compound  case  functional  remark  result
cleavage of AlI3* into AlI2* and I* on IrAl(110) with Al/Ir termination and 4.9 preadsorbed I per nm²  cell cross-section 1.02 nm^2  optB88-vdW//rev-vdW-DF2  the same calculation in rev-vdW-DF2 missed its lab check on clean surfaces' barriers; any barrier to entering the layer is left out  apparent activation barrier, referenced to the gas-phase reactant -0.52 eV
monoclinic HfO2 (-111) slab, initially bare and then modified by exchanging O for 2 Cl (5.3 per nm²)  recoil ejection of HfCl2 from the surface, collective outward surface-normal recoil of 19.99 eV on HfCl2 with its co-shared ligands, 4 Hf-O and 2 Cl-Hf substrate bonds, Hf 5.73 Å below the highest atom, 1.31 nm² cell, 0 K, one trajectory  r2SCAN molecular dynamics  may be off, as the trajectory didn't conserve energy well  ΔPE at 363.38 fs 13.53 eV; ΔPE at 404.12 fs 14.02 eV; ΔPE at 448.19 fs 13.82 eV; ΔPE at 492.64 fs 12.16 eV
homogeneous gas reaction in which RhH(PF3)3 oxidatively adds HCl to afford RhH2Cl(PF3)3  -  ωB97X-D3(BJ)  -  S(products) − S(reactants) at 298 K and 1 bar -155.9 J/(mol K); ΔZPE_rxn 11.8 kJ mol⁻¹
transition state for the gas-phase protolysis reaction IrF6 + CH3CH2OH → Ir(CH3CH2O)F5 + HF  quartet path  ωB97X-D3(BJ)  -  Ir-F distance (breaking bond) 2.48 angstrom; Ir-F Mayer bond order (breaking bond) 0.19; H-O distance (breaking bond) 1.76 angstrom; H-O Mayer bond order (breaking bond) 0.05; distance between the Ir and O atoms of the bond being made 2.64 angstrom; MBO of the forming Ir–O bond 0.13